Computed values

At the PBE level, a (11-20) slab of ordered Ge1.5Si1.5C (P3m1, #156) (6.7 Å slab) (remark: doubtful: it includes the strain energy of another functional's geometry) shows a surface formation energy of 0.5 J/m².

According to PBEsol, Sc3AlIn2N6 (Cm, #8) has an average volume per atom of 11 Å³/atom.

At the r2SCAN+rVV10 level, GdPt2Sn (P63/mmc) shows a DOS near E_F (about ±0.4 eV) of 0.401 states/eV per atom, a spin polarisation near the Fermi level of -11.44 % and a maximum local spin moment of 6.833 Bohr magnetons.

According to PET-OMAD-S (machine-learned potential), TiSi3C4 (P3m1, #156) has an elastic stiffness coefficient c44 of 62.13 GPa.

At the HSE06 level, Bi2SeS2 (Pnma, #62) (remark: doubtful: it includes the strain energy of another functional's geometry) shows a ΔE_mix vs. Pnma Bi2Se3 and Pnma Bi2S3 of 13.29 meV atom⁻¹.

At the PBEsol level, a (100) slab of ordered Sn0.5Ge0.5O2 (Cmmm, #65) (9.7 Å slab) shows an ionization potential of 7.8 eV.

At the GFN1-xTB (tight binding) level, NbWS4 (P-6m2, #187) shows a DOS near E_F (about ±0.4 eV) of 0.496 states/eV per atom.

At the PBEsol level, RbZn4As3 (P4/mmm) shows a calculated energy separation between the highest filled and lowest empty states of 0.000 eV.

According to PBEsol, a neutral H interstitial in ordered AlAs0.75P0.25 (P-43m, #215) (32 atoms/cell) (remark: doubtful: the moment doesn't fit the electron count, so bands are partly filled on this k-mesh) has a net magnetic moment of the simulation cell (spin only) of 0.777 Bohr magnetons and a maximum local spin moment of 0.089 Bohr magnetons.

At the PET-MAD-S 1.6+D3(BJ) (machine-learned potential) level, Cu2GaBSe4 (I-4) (remark: without LO-TO splitting) shows a highest phonon wavenumber at q = 0 (without LO–TO splitting) of 521 cm⁻¹.

According to WC, the (111) surface of Fe (Fm-3m) (5.9 Å film) (remark: doubtful) has a DOS near E_F (about ±0.2 eV) of 1.699 states/eV per atom.

According to PET-OMAD-S (machine-learned potential), MgZn2Si3N6 (P31m, #157) has an average volume per atom of 11 Å³/atom.

According to optB88-vdW, a sheet of HfZrSe4 (P21/m) (2 layers) has a harmonic mean of the directional hole effective masses of 0.177 m₀.

At the PET-OMAD-S (machine-learned potential) level, a (100) slab of ScVB2 (Pmn21, #31) (4.6 Å slab) shows a surface formation energy of 2.7 J/m².

At the PBE level, Sb at the Si position in NiSi2 (R-3m, #166) (doped with 6.25% antimony and biaxially strained by -2% in the (111) plane) shows a cell parameter a of 3.772 Å, a lattice parameter c of 9.951 Å, a ⟨d_NN⟩ (dopant site, 10-fold coordination) of 2.683 Å and a relative change in mean atomic volume of 3.720 %.

At the RPBE level, a (100) surface slab of VO2 (≈11-Å-thick layer) shows a DOS near E_F (about ±0.2 eV) of 0.425 states/eV per atom, a spin polarisation near the Fermi level of 98.25 % and a maximum local spin moment of 1.257 Bohr magnetons.

At the PBEsol level, the (10-10) surface of Ti2CN (R-3m) (3.5 Å film) shows an average nearest-neighbor distance of 1.980 Å, a separation of the film's two opposite outermost atomic planes of 2.131 Å and a minimum atomic pair distance r_min of 1.950 Å.

At the PBEsol level, a (100) surface slab of ordered W0.5Mo0.5Si2 (~8 Å thick ({001} of the parent tetragonal lattice), outermost Si replaced by As) shows an average nearest-neighbor distance of 2.613 Å, a separation of the outermost nuclei along the surface normal of 6.770 Å and a shortest interatomic distance between a substituted site and the remainder of the film of 2.673 Å.

At the PBE level, a (10-10) slab of La2Sn (P63/mmc, #194) (4.9 Å slab) shows a surface formation energy of 0.8 J/m².

At the MACE-MPA-0 (machine-learned potential) level, Sr2Pb3 (P4/mbm) shows a formation energy of -0.5 eV atom⁻¹.

At the LDA level, a (11-20) slab of ordered Sc0.5Al0.5N (P-6m2, #187) (7.0 Å slab) shows a surface formation energy of 1.6 J/m².

According to rSCAN, ZrNbCN (P4/mmm) (remark: doubtful: it includes the strain energy of another functional's geometry) has a formation energy of -1.2 eV atom⁻¹.

At the PBEsol level, a neutral H interstitial in CaCoSi2O6 pyroxene (40 atoms/cell) shows a net magnetic moment of the simulation cell (spin only) of 11 Bohr magnetons and a maximum local spin moment of 2.461 Bohr magnetons.

According to PET-OMat-S+D3(BJ) (machine-learned potential), a neutral Hg-on-Cd antisite in Cs4HgCdTe2 (R-3m) (under -2% of biaxial strain in the (0001) plane ({111} on the underlying cubic axes), 32-atom cell, from the pure elements) has a defect formation energy of -0.6 eV.